Calculated properties

We ran DFT-r2SCAN on a Zn atom (bonded to 3 O and 1 H; to 4 O without the defect; 1.93 Å from the defect) at an O vacancy holding one H (charge +1; as H on metal; the missing O was bonded to 1 Ga and 3 Zn; nearest metals Ga at 1.8 Å, Zn at 1.9 Å, Zn at 2.9 Å, Zn at 3.1 Å and Ga at 3.3 Å) in a-InGaZnO4 cooled at a rate of 3 × 10¹² K/s (remark: such values missed their lab check; a learned potential made the glass; includes a lasting rearrangement of the glass) and found that its C_Q(⁶⁷Zn) is 30.0 MHz and its EFG asymmetry parameter η is 0.46.